crystal & symmetry & case & theory & WF [eV] \\
\hline
Hg3Ti6N4 & P63/mmc & (0001) surface & PBEsol & 4.61 \\